Simulation summary

monoclinic (P21/c) Hf₀.₅Zr₀.₅O₂ where Al and Y occupy 3.12% and 3.12% of the cation sites and compensating vacancies occupy 1.56% of the O sites, stress-free, Hf₁₅Zr₁₅AlYO₆₃ SQS supercell, one configuration
functional: DFT (PBEsol)
mean strain-clamped static permittivity, electronic plus ionic: 19.6
lowest principal low-frequency permittivity at constant strain, electronic plus ionic: 16.5
intermediate principal component of the static permittivity tensor (clamped): 20.6
ε_max^S (static, largest principal value): 21.6